DFT results

| Compound | Space group | Theory | Result |
|---|---|---|---|
| triclinic C14H15Cl2HgN3 | P-1 | r²SCAN+rVV10 | electron mass (at 3° from a) 5.0 m_e; electron mass (at 6° from [01−1]) 11 m_e |
| PmTb3S6 | P21/m | r2SCAN | distance to the next valence band 0.35 eV |
| orthorhombic Nb3O7F | Cmmm | r2SCAN | electrons per atom (filled shells, Nb 4d) 2.4; band centre from the valence band top (filled shells, Nb 4d) -4.17 eV; electrons per atom (filled shells, O 2p) 4.8; band centre from the valence band top (filled shells, O 2p) -2.68 eV; electrons per atom (filled shells, F 2p) 5.5; band centre from the valence band top (filled shells, F 2p) -6.52 eV |
| monoclinic Ca3Pd4Ge2 | C2/m | r2SCAN | formation energy -0.75 eV/atom |